DFT results

chalcopyrite zinc silicon nitride by HSE06 hybrid DFT → calculated lowest direct bandgap 4.783 eV
lithium silver bismuth bromide (Li<sub>2</sub>AgBiBr<sub>6</sub>) (R3) by optB88-vdW → calculated lowest direct bandgap 2.816 eV
Rh-Pt-Cu-Al compound Rh<sub>2</sub>PtCuAl<sub>4</sub> (R-3m) by PET-OMat-S (machine-learned potential) → compression modulus 170 GPa
MgBeSn<sub>2</sub>P<sub>2</sub>As<sub>2</sub> (P1) by HISS+SOC → volume per atom 23 Å^3/atom